Simulation summary

gaseous Ge(OMe)4, name: tetramethoxygermane / binary-encounter-Bethe (BEB) theory on Hartree-Fock orbitals with an ωB97M-V threshold (remark: not checked against measurements) / maximum total ionisation cross section by electron impact 19.7 Å² / electron energy E_max at peak ionization cross section 85 eV
the gas-phase reaction HfEtCl3 → HfEtCl2 + Cl / a collision-limit estimate on CCSD(T)//PBE0-D3(BJ) (remark: not checked against measurements) / upper limit of log10 k∞ (k∞ in s⁻¹) at 200 °C -40.6 / upper limit of log10 k∞ (k∞ in s⁻¹) at 300 °C -30.5 / upper limit of log10 k∞ (k∞ in s⁻¹) at 400 °C -23.4